Simulation summary

Hf6CdBi2 (P-62m) was studied in GGA-PBEsol, where its energy of formation equals -0.09 eV/atom. Within PET-OMAD-S+D3(BJ) (machine-learned potential), tetragonal Rb2ZnSnTe4 (I-42m, No. 121) is found to have an energy of formation of -0.61 eV/atom. SrCrFeP2 (I-4m2) was studied in HSE (remark: doubtful), where its energy of formation equals -0.60 eV/atom. Sc5PdIn4 (P4/mmm) was studied in r²SCAN+SOC (remark: doubtful: it includes the strain energy of another functional's geometry), where its energy of formation equals -0.63 eV/atom. Zr4ZnCdC2 (P-6m2) was studied in GGA-PBEsol, where its energy of formation equals -0.57 eV/atom. Within PBEsol+D3(BJ), triclinic In2Si4O11 (P-1, No. 2) (remark: doubtful: it includes the strain energy of another functional's geometry) is found to have an energy of formation of -2.25 eV/atom. hexagonal LaZnIn (P63mc, No. 186) was studied in HSE (remark: doubtful: it includes the strain energy of another functional's geometry), where its energy of formation equals -0.60 eV/atom. monoclinic Pb3MoO6 (C2/m, No. 12) was studied in HSE, where its energy of formation equals -1.40 eV/atom. orthorhombic MoFe3 (Cmcm, No. 63) was studied in GGA-PBEsol, where its energy of formation equals 0.07 eV/atom. Within HSE, orthorhombic La2Lu2SiGeO (Cmmm, No. 65) (remark: doubtful: it includes the strain energy of another functional's geometry) is found to have an energy of formation of -1.48 eV/atom. Within PET-OMAD-S (machine-learned potential), CaAuAs (P-62m) is found to have an energy of formation of -0.84 eV/atom. Within GGA-PBEsol, tetragonal CuAl3P2Te2 (P-4m2, No. 115) is found to have an energy of formation of -0.40 eV/atom.